DFT results

Compound, Symmetry, System, Method, Remark, Result
monoclinic hafnium oxide, -, "carbon interstitial defect (C_i), net spin 1 μB at charge +3 and 0 μB at charge +2, in a metastable form at charge +3", DD-r²SCAN, "one charge is never the lowest (negative U); such barriers missed their lab check, and real ones can be far lower", "E_b,n (classical, CC diagram, q = +3 before capture) 1.92 eV; E_b (Marcus), electron capture, q = +3 2.30 eV"
beta-silicon nitride, P63/m, "silicon-site boron paired with a hydrogen interstitial defect (B_Si–H_i), net spin 1 μB at charge -1 and 0 μB at charge -2, in a metastable form at charge -1", HISS, "it has rearranged away from the named sites; one charge is never the lowest (negative U); the pair isn't bound at some charges; from an extrapolated curve; such barriers missed their lab check, and real ones can be far lower", "hole capture barrier E_b (classical, CCD, initial charge state q = -2) 0.87 eV"
gallium nitride (GaN), -, "gallium-site gold (AuGa), net spin 1 μB at charge -1 and 0 μB at charge -2", DFT-r2SCAN, "from an extrapolated curve; such barriers missed their lab check, and real ones can be far lower", "hole capture barrier E_b (classical, CCD, initial charge state q = -2) 1.54 eV"
alpha-quartz SiO2, P3221, "Mg on Si's site next to Sn on Si's site, net spin 0 μB at charge 0 and 1 μB at charge -1", DFT-HSE06, "it has rearranged away from the named sites; a lower electronic state was found; the carrier moves to other atoms on the way, and a lower barrier may exist; one vibration describes it poorly; such barriers missed their lab check, and real ones can be far lower", "E_b,n (classical, CC diagram, q = 0 before capture) 0.30 eV; E_b (Marcus), electron capture, q = 0 0.08 eV"
InGaZnO4, P2/m, "N on O's site next to a vacancy of O, with its cations ordered, on the O site with 2 Ga + 2 Zn neighbours at a mean 1.99 Å and the O site with 2 Ga + 2 Zn neighbours at a mean 1.99 Å, net spin 1 μB at charge +2 and 0 μB at charge +1, in a metastable form at charge +2", HISS, "the pair isn't bound at some charges; such barriers missed their lab check, and real ones can be far lower", "E_b,n (classical, CC diagram, q = +2 before capture) 0.47 eV; E_b (Marcus), electron capture, q = +2 0.59 eV; hole capture barrier E_b (classical, CCD, initial charge state q = +1) 0.00 eV; E_b (Marcus), hole capture, q = +1 0.00 eV"
beta-gallium oxide, "C2/m, No. 12", "substitutional Tc on the Ga site, 6-fold O-coordinated Ga site, mean distance 2.00 Å, total magnetic moment 2 μB for q = +2 and 3 μB for q = +1", DD-r²SCAN, "such barriers missed their lab check, and real ones can be far lower", "E_b,n (classical, CC diagram, q = +2 before capture) 2.26 eV"
silicon (Si), -, "sulfur on a lattice site paired with a carbon interstitial defect (S_Si–C_i), net spin 1 μB at charge +1 and 0 μB at charge 0", DFT-HSE06, "the same atoms are lower as another defect; such barriers missed their lab check, and real ones can be far lower", "E_b,n (classical, CC diagram, q = +1 before capture) 1.75 eV; E_b (Marcus), electron capture, q = +1 1.69 eV; E_b (Marcus), hole capture, q = 0 0.01 eV"
diamond-cubic Ge, Fd-3m, "Ru on Ge's site, net spin 0 μB at charge 0 and 1 μB at charge -1", DFT-HSE06, "the carrier changes its orbital on the way; such barriers missed their lab check, and real ones can be far lower", "E_b,n (classical, CC diagram, q = 0 before capture) 0.01 eV; E_b (Marcus), electron capture, q = 0 0.01 eV; E_b (Marcus), hole capture, q = -1 1.24 eV"
monoclinic ZrO2, P21/c, "Te on O's site, on the O site with 3 Zr neighbours at a mean 2.09 Å, net spin 1 μB at charge +1 and 0 μB at charge 0", DFT-HSE06, "it has rearranged away from the named sites; one charge is never the lowest (negative U); such barriers missed their lab check, and real ones can be far lower", "E_b,n (classical, CC diagram, q = +1 before capture) 0.51 eV; E_b (Marcus), electron capture, q = +1 0.62 eV"
4H-silicon carbide, P63mc, "silicon-site niobium (NbSi), on the quasi-cubic site of Si, net spin 1 μB at charge 0 and 2 μB at charge -1", DFT-HSE06, "such barriers missed their lab check, and real ones can be far lower", "E_b,n (classical, CC diagram, q = 0 before capture) 0.00 eV; E_b (Marcus), electron capture, q = 0 0.00 eV"
zinc-blende SiGe, -, "silicon-site manganese (MnSi), an ordered alloy, net spin 4 μB at charge -1 and 5 μB at charge -2", DFT-r2SCAN, "from an extrapolated curve; such barriers missed their lab check, and real ones can be far lower", "hole capture barrier E_b (classical, CCD, initial charge state q = -2) 2.16 eV"
aluminum nitride (AlN), -, "nitrogen vacancy defect (VN), net spin 1 μB at charge +2 and 0 μB at charge +1", HISS, "such barriers missed their lab check, and real ones can be far lower", "hole capture barrier E_b (classical, CCD, initial charge state q = +1) 0.02 eV; E_b (Marcus), hole capture, q = +1 0.01 eV"
bixbyite indium oxide, Ia-3, "oxygen-site phosphorus (PO), net spin 1 μB at charge +4 and 0 μB at charge +3", DFT-HSE06, "it has rearranged away from the named sites; one charge is never the lowest (negative U); one vibration describes it poorly; the host also self-traps holes; such barriers missed their lab check, and real ones can be far lower", "hole capture barrier E_b (classical, CCD, initial charge state q = +3) 0.04 eV; E_b (Marcus), hole capture, q = +3 0.05 eV"
hexagonal lanthanum oxide, -, "oxygen vacancy defect (VO), on the O site with 4 La neighbours at a mean 2.39 Å, net spin 1 μB at charge -1 and 2 μB at charge -2, in a metastable form at charge -1", HISS, "one charge is never the lowest (negative U); the spin is unsure; such barriers missed their lab check, and real ones can be far lower", "E_b,n (classical, CC diagram, q = -1 before capture) 0.04 eV; E_b (Marcus), electron capture, q = -1 0.04 eV"